DFT results

According to MACE-MPA-0 (machine-learned potential), Mg2La3YO8 (No. 38) has an E_form of -3.28 eV atom⁻¹. At the r2SCAN+D3(BJ)-ATM level, C10H10Cl2CdN6O2 (No. 2) shows an E_form of -0.33 eV atom⁻¹. According to SOGGA, Co3B (I-42m) (remark: doubtful: it includes the strain energy of another functional's geometry) has an E_form of -0.23 eV atom⁻¹. According to PET-OMat-S (machine-learned potential), MgPd4Zn4 (No. 139) has an E_form of -0.45 eV atom⁻¹. At the LDA level, Mo3Ta5 (No. 123) shows an E_form of -0.16 eV atom⁻¹. At the RPA@r2SCAN level, Ti4Pd2Si3Ge (No. 38) shows an E_form of -0.72 eV atom⁻¹. According to r2SCAN, Ag2CdGeSe3Te (No. 8) has an E_form of -0.32 eV atom⁻¹. At the PET-MAD-S 1.6 (machine-learned potential) level, MgGaB4 (No. 191) shows an E_form of 0.06 eV atom⁻¹. According to MACE-MPA-0 (machine-learned potential), PbB2S4 (I422) has an E_form of -0.48 eV atom⁻¹. According to MS-B86bl, K2LiMnH6 (No. 164) has an E_form of -0.22 eV atom⁻¹. At the LDA level, C3H3BrN2O3 (No. 11) (remark: doubtful: it includes the strain energy of another functional's geometry) shows an E_form of -0.28 eV atom⁻¹. According to MACE-MPA-0 (machine-learned potential), Ba4Al6O12Te (I-43m) has an E_form of -3.10 eV atom⁻¹. At the PBEsol level, Y4Ta2O11 (No. 2) (remark: doubtful: the cell isn't fully relaxed) shows an E_form of -3.48 eV atom⁻¹. In experiments on CrAl3 (phase not stated), the formation enthalpy is -12 kcal/mol (298 K). According to PBEsol, CrAl3 (No. 139) has an E_form of -0.14 eV atom⁻¹. In the lab, U3Si (I4/mcm) shows a formation enthalpy of -0.239 eV/atom (298 K). According to MACE-MPA-0 (machine-learned potential), cubic triuranium silicide has an E_form of -0.21 eV atom⁻¹. At the r2SCAN level, Ti2PSn (No. 194) shows an E_form of -0.86 eV atom⁻¹. According to HSE06, Hf4TeS (Amm2) (remark: doubtful: it includes the strain energy of another functional's geometry) has an E_form of -0.80 eV atom⁻¹. According to PET-MAD-S 1.6 (machine-learned potential), TlIF6 (No. 166) has an E_form of -1.72 eV atom⁻¹. At the rev-vdW-DF2 level, Ni5Al6 (No. 71) (remark: doubtful: it includes the strain energy of another functional's geometry) shows an E_form of -0.63 eV atom⁻¹. According to SevenNet-l3i5 (machine-learned potential), HfSi3Se8 (No. 12) has an E_form of -0.39 eV atom⁻¹. At the MACE-MPA-0 (machine-learned potential) level, TiCo2Al5 (No. 139) shows an E_form of -0.48 eV atom⁻¹. At the HSE06 level, Ge7C (No. 25) (remark: doubtful: it includes the strain energy of another functional's geometry) shows an E_form of 0.29 eV atom⁻¹. According to r2SCAN+D3(BJ), C9H11NO3 (No. 1) has an E_form of -0.33 eV atom⁻¹. According to r2SCAN+D3(BJ), ordered P4Se0.5S2.5 (No. 12) has an E_form of 0.08 eV atom⁻¹. According to PET-MAD-S 1.6 (machine-learned potential), Ag5Al4 (No. 193) has an E_form of 0.05 eV atom⁻¹. According to MS2, Mn5Rh (No. 123) (remark: doubtful: it includes the strain energy of another functional's geometry) has an E_form of 0.27 eV atom⁻¹. At the MACE-MPA-0 (machine-learned potential) level, Sc2GeTe (P-3m1) shows an E_form of -0.93 eV atom⁻¹. At the RPA@r2SCAN level, Ta2Ti3C2N3 (P3m1) shows an E_form of -0.90 eV atom⁻¹. At the r2SCAN+rVV10 level, Ag2CuIn2 (No. 107) shows an E_form of 0.07 eV atom⁻¹. According to BEEF-vdW, Nb4CdC2As (No. 187) has an E_form of -0.51 eV atom⁻¹. At the PBEsol level, Li2CdGe (No. 225) shows an E_form of -0.27 eV atom⁻¹. According to r2SCAN, SnHg4S2Te3 (No. 107) has an E_form of -0.09 eV atom⁻¹.